First-principles data

Sr(IO$_3$)$_2$·H$_2$O [C2/c, No. 15] was studied in DFT-r2SCAN, where its field gradient Vzz (Sr) equals 8.40 ×10²¹ V/m², its field gradient's asymmetry (Sr) equals 0.09, its quadrupole coupling size (Sr) equals 62.0 MHz, its highest NQR line (Sr) equals 10.3 MHz, its field gradient Vzz (H) equals 3.72 ×10²¹ V/m² and its field gradient's asymmetry (H) equals 0.12. La$_4$GeP$_2$ [Cmcm, No. 63] was studied in r2SCAN+rVV10, where its field gradient Vzz (Ge) equals -6.77 ×10²¹ V/m², its field gradient's asymmetry (Ge) equals 0.58, its quadrupole coupling size (Ge) equals 32.1 MHz, its highest NQR line (Ge) equals 5.20 MHz, its field gradient Vzz (P) equals 0.24 ×10²¹ V/m² and its field gradient's asymmetry (P) equals 0.55. C$_{12}$H$_8$F$_{12}$I$_2$N$_2$ [P$\bar{1}$, No. 2] was studied in r2SCAN+rVV10, where its field gradient Vzz (N) equals -7.29 ×10²¹ V/m², its field gradient's asymmetry (N) equals 0.07, its quadrupole coupling size (N) equals 3.60 MHz, its highest NQR line (N) equals 2.77 MHz, its field gradient Vzz (I) equals 124 ×10²¹ V/m² and its field gradient's asymmetry (I) equals 0.01. Within DFT-r2SCAN, yttrium manganese nitride (Y$_2$MnN$_3$) [Immm, No. 71] is found to have a field gradient Vzz (Y) of -1.47 ×10²¹ V/m², a field gradient's asymmetry (Y) of 0.14, a field gradient Vzz (Mn) of 14.8 ×10²¹ V/m², a field gradient's asymmetry (Mn) of 0.39, a quadrupole coupling size (Mn) of 118 MHz and a highest NQR line (Mn) of 34.4 MHz. cesium iron selenide (Cs$_3$FeSe$_3$) [Cmce, No. 64] was studied in r2SCAN+rVV10, where its field gradient Vzz (Fe) equals 3.23 ×10²¹ V/m² and its field gradient's asymmetry (Fe) equals 0.65. LuPtAs [P63/mmc] was studied in DFT-r2SCAN, where its field gradient Vzz (As) equals -8.33 ×10²¹ V/m², its field gradient's asymmetry (As) equals 0.00, its quadrupole coupling size (As) equals 62.6 MHz and its highest NQR line (As) equals 31.3 MHz. Within DFT-r2SCAN, Y4W2Si3C3 [C2/c] is found to have a field gradient Vzz (W) of 8.93 ×10²¹ V/m² and a field gradient's asymmetry (W) of 0.82. LiCeClF$_4$ [C2/m, No. 12] was studied in DFT-r2SCAN, where its field gradient Vzz (Li) equals 0.09 ×10²¹ V/m², its field gradient's asymmetry (Li) equals 0.65, its quadrupole coupling size (Li) equals 0.087 MHz, its highest NQR line (Li) equals 0.047 MHz, its field gradient Vzz (Ce) equals -4.08 ×10²¹ V/m² and its field gradient's asymmetry (Ce) equals 1. C$_7$H$_9$ClN$_4$O$_2$ [P$\bar{1}$, No. 2] was studied in r2SCAN+rVV10, where its field gradient Vzz (Cl) equals 35.9 ×10²¹ V/m², its field gradient's asymmetry (Cl) equals 0.33, its quadrupole coupling size (Cl) equals 71.0 MHz and its highest NQR line (Cl) equals 36.1 MHz. Within DFT-r2SCAN, Ca$_2$Pt$_4$AgGa$_3$ intermetallic [P$\bar{4}$m2, No. 115] is found to have a field gradient Vzz (Ca) of 1.89 ×10²¹ V/m², a field gradient's asymmetry (Ca) of 0.20, a quadrupole coupling size (Ca) of 1.86 MHz, a highest NQR line (Ca) of 0.397 MHz, a field gradient Vzz (Ag) of -0.44 ×10²¹ V/m² and a field gradient's asymmetry (Ag) of 0.00. Within r2SCAN+rVV10, thallium copper tin telluride (TlCuSnTe$_3$) [P2$_1$/m, No. 11] is found to have a field gradient Vzz (Sn) of -2.69 ×10²¹ V/m² and a field gradient's asymmetry (Sn) of 0.30. Within DFT-r2SCAN, Sc4Ag3Ga [R-3m] is found to have a field gradient Vzz (Ga) of -0.33 ×10²¹ V/m², a field gradient's asymmetry (Ga) of 0.00, a quadrupole coupling size (Ga) of 1.37 MHz and a highest NQR line (Ga) of 0.684 MHz. MgPdIn2 [Cmcm] was studied in DFT-r2SCAN, where its field gradient Vzz (Mg) equals -1.44 ×10²¹ V/m², its field gradient's asymmetry (Mg) equals 0.89, its quadrupole coupling size (Mg) equals 6.95 MHz, its highest NQR line (Mg) equals 1.87 MHz, its field gradient Vzz (Pd) equals -3.69 ×10²¹ V/m² and its field gradient's asymmetry (Pd) equals 0.91. Within r2SCAN+rVV10, rubidium sodium indium antimonide (Rb$_2$NaInSb$_2$) [Ibam, No. 72] is found to have a field gradient Vzz (Rb) of -2.16 ×10²¹ V/m², a field gradient's asymmetry (Rb) of 0.16, a quadrupole coupling size (Rb) of 6.96 MHz, a highest NQR line (Rb) of 3.50 MHz, a field gradient Vzz (Na) of 0.61 ×10²¹ V/m² and a field gradient's asymmetry (Na) of 0.25. Within r2SCAN+rVV10, BaNi [R-3m] is found to have a field gradient Vzz (Ba) of -9.58 ×10²¹ V/m², a field gradient's asymmetry (Ba) of 0.00, a quadrupole coupling size (Ba) of 54.7 MHz, a highest NQR line (Ba) of 27.3 MHz, a field gradient Vzz (Ni) of -0.23 ×10²¹ V/m² and a field gradient's asymmetry (Ni) of 0.00. Within DFT-r2SCAN, Bi$_2$O$_3$ (bismuth trioxide) [Fdd2, No. 43] is found to have a field gradient Vzz (Bi) of -20.1 ×10²¹ V/m², a field gradient's asymmetry (Bi) of 0.24, a quadrupole coupling size (Bi) of 206 MHz and a highest NQR line (Bi) of 34.1 MHz.